DFT results

Within r2SCAN meta-GGA, N_O in ReVSr2O6 (Fm-3m) (16.7% N) is found to have a DOS near EF (about ±0.4 eV) of 0.356 states/eV per atom.